Q: What does r2SCAN meta-GGA give for the O-O pair (OC–OC) in C (space group Fd-3m) (charge +1, Cs symmetry, atom: the defect's O with the shorter distance to its nearest C, with 2 C as neighbours)?
A: The highest single-atom vibrational wavenumber with all other atoms frozen is 847 cm^-1, the middle principal Einstein frequency of the atom with the rest of the lattice held fixed is 770 cm^-1, the lowest principal Einstein frequency of the atom with the rest of the lattice held fixed is 532 cm^-1 and the highest local vibrational mode (LVM) frequency with only this atom allowed to move (96-site supercell, single-k-point sampling) is 848 cm^-1.

Q: What does r2SCAN meta-GGA give for an In atom (bonded to 6 O at 2.07 to 2.54 Å) in amorphous In-Ga oxide (In:Ga = 1:2) (defect-free, quenched sample 6) (remark: such values missed their lab check, which had only other elements; a learned potential made the glass)?
A: The quadrupole coupling constant C_Q of ¹¹⁵In is 287 MHz and the η<sub>Q</sub> is 0.55.

Q: What does r2SCAN meta-GGA give for HfO<sub>2</sub> (space group Pca2<sub>1</sub>) (polar orthorhombic structure, axes b < c < a, in tension along [001], other stresses relaxed)?
A: The shortest Hf–O bond length at peak stress among bonds present in the unstrained crystal is 2.01 Å, the d<sub>max</sub>(Hf–O) at peak stress over pairs that are neighbors at zero strain is 2.37 Å, the smallest oxygen–oxygen separation at maximum stress between atoms that were neighbours at zero strain is 2.5 Å and the max. O-O interatomic distance at max. stress (zero-strain neighbor list) is 2.76 Å.

Q: What does B3LYP-D4/C-PCM give for TS1 for aqueous H<sub>2</sub>O<sub>2</sub> oxidation of the Si-Si bond in the silicon cluster SiF<sub>3</sub>-SiH<sub>2</sub>F (3 further explicit waters, etchant at 1 mol/L, multistep oxidation; at this point: Si-O forms)?
A: The r(Si–Si_leaving) is 2.335 Å and the absolute value of the imaginary frequency is 67 cm^-1.

Q: What does HSE06 hybrid DFT give for the B-vacancy pair (BMg–VMg) in MgO (charge 0, spin 1/2, about Cs symmetry, nucleus: B with 3 O at 1.39 to 1.45 Å and 2 Mg at 2.40 Å, part of the defect, 3.34 Å from the atom with the most spin) (remark: HSE06, which gave the structure, may spread the hole too far; in a test radical the isotropic part was over 25% off the all-electron value)?
A: The principal ¹¹B hyperfine coupling constant of smallest magnitude is 0.30 MHz, the principal ¹¹B hyperfine coupling constant with the second-largest absolute value is -1.23 MHz, the ¹¹B hyperfine tensor eigenvalue of largest magnitude is -1.57 MHz and the core-polarization contribution to the ¹¹B isotropic hyperfine coupling constant is 0.07 MHz.

Q: What does r2SCAN ΔSCF on r2SCAN+rVV10 geometries give for a Si atom (in C6H16NSi; bonded to 2 H and N, and to 4 Cu of the surface) of reacted SiH3(NiPr2) (split into C6H16NSi (on Cu) and H (on Cu)) on bare Cu(100) (coverage 0.99 per nm²) (remark: its lab check passed, but had no case like this; other products may be lower)?
A: The Si 2p3/2 binding energy (referenced to the Fermi level, calibrated to one measured line) is 100.14 eV.

Task: estimate the HSE06 hybrid DFT result for interstitial H near the interface of amorphous ZrO2 on amorphous Al2O3 (4.2 Å into the amorphous ZrO2 from interface 2, bonded to 1 O at charge +1, bonded to 2 Zr at charge -2) (remark: one site in one model; the H stays a proton, with its electrons on the stack's own atoms; this method missed its lab check).
Answer: isotropic HFCC (91Zr) of the atom with the largest spin population, charge state 0 20.0 MHz

Q: What does RPBE//rev-vdW-DF2 give for Rh(MeCp) adsorbed on Rh(100) (remark: the same calculation in rev-vdW-DF2 missed its lab check; a ligand is bound by another atom than usual; an adsorbate's ring lies on the surface, and has nearly left its metal)?
A: The E<sub>form</sub> (ref. Rh(s), CH<sub>4</sub>(g), H<sub>2</sub>(g)) is 6.87 eV.

Task: estimate the r2SCAN+rVV10 result for an N atom (in F2N; bonded to 2 F, and to Ge of the surface) of reacted NF3 (split into F2N (on Ge) and F (on Ge)) on H-terminated Ge(100)-(2×1) (one H per dimer atom) (coverage 0.78 per nm²) (remark: other products may be lower).
Answer: nitrogen–fluorine bond length 1.43 Å, length of the N-Ge bond to the substrate 1.98 Å and vertical offset Δz from the highest non-H atom of the pre-adsorption surface 2.0 Å

Task: estimate the optB88-vdW on rev-vdW-DF2 geometries result for an ordered monolayer of the thiol C8H18S (R-SH → RS* + H*, R = octyl, H* on a surface anion) on bare rutile GeO<sub>2</sub>(110) (remark: not checked against measurements; sensitive to the slab's thickness; a small difference, which magnifies errors; at one density or more, not every molecule is bonded to the surface; at one density or more, protons moved, so the layer isn't quite the equation's product).
Answer: energy change per molecule added on taking the packing density from 3.74 to 4.20 per nm² (negative if energy is released) -1.3 eV

Q: What does RPBE give for Au_6 on TiN(111):F, with F in all sites of the next N layer (lowest form found, unreacted with the surface) (remark: the same calculation in r2SCAN+rVV10 missed its lab check; the intact adatom is only metastable; a larger cell may hold a lower, longer shape; the program warned about an electronic state; an idealized termination)?
A: The energy required to detach a single atom from the cluster onto the bare surface as an isolated adatom is 2.69 eV.

Q: What does transition-state theory on r2SCAN+rVV10 give for the reaction Si-CH3 + HBr → Si-Br + CH4 of one molecule with one Si-CH3 bond in hydrogenated a-SiC containing 42 atom % H (Si<sub>40</sub>C<sub>44</sub>H<sub>60</sub> supercell) (at one 1.89 Å bond picked for a low product, with the attacked Si bonded to 4 C, and the leaving C to 3 H and 1 Si at angles of 104°, 109° and 122° to the bond) (remark: not checked against measurements; the glass is a bond-switching model; may be several orders of magnitude too high; the highest of 2 saddles; a higher saddle may lie on the way; no tunnelling or back reaction)?
A: The log10 of the rate constant in s⁻¹ from the pre-reaction complex at 25 °C is -20.0 and the log₁₀ k<sub>eff</sub> (effective rate per bond in s⁻¹, equilibrium with 1 bar gas, 25 °C) is -22.9.

Task: estimate the r2SCAN-D4/SMD//B3LYP-D4 with 12 explicit outer waters result for the [TiF<sub>2</sub>(OH)<sub>3</sub>(H<sub>2</sub>O)]⁻ + H⁺ + e⁻ ⇌ [TiF<sub>2</sub>(OH)<sub>2</sub>(H<sub>2</sub>O)<sub>2</sub>]⁻ couple in water (remark: the method's mean absolute error on like measurements is 0.30 V).
Answer: E°_red (vs. SHE) -0.74 V

Task: estimate the r2SCAN meta-GGA result for Ta in an interstitial position (Ta<sub>i</sub>) in alpha-Al<sub>2</sub>O<sub>3</sub> (space group R-3c) (net spin 2 μB at charge +1 and 1 μB at charge 0) (remark: such energies were too low in their lab check).
Answer: optical ionization energy (vertical) for electron detrapping from charge 0 2.66 eV and vertical luminescence energy for valence-band hole capture, initial defect charge 0 4.49 eV

Task: estimate the HSE06 on r2SCAN geometries result for a Zn atom (bonded to 4 O at 1.89 to 2.02 Å) (the higher in coupling of 2 such) in In-Ga-Zn oxide (amorphous, 2:3:1 metal atomic ratio) (defect-free, quenched sample 6) (remark: such values missed their lab check; a learned potential made the glass).
Answer: ⁶⁷Zn quadrupole coupling constant (C_Q) 21.7 MHz

Task: estimate the r2SCAN+rVV10 result for the reaction 1/2 Br2(g) → Br(surface) on initially bare Si(111), with adatoms and rest atoms (2×2), after adsorbing 10.4 Br per nm² (1.53 nm² cell) (remark: this method missed its lab check on metals; a rebuilt layer, which a real surface needn't reach).
Answer: mean ΔE<sub>rxn</sub> from zero up to this coverage -2.05 eV and ΔE<sub>r</sub> averaged over the coverage interval starting at 7.8 nm⁻² and ending at this coverage -1.18 eV